DFT results

DFT-HSE06 run on CaMgS₂ in #63 finished: volume per atom = 22 Å3/atom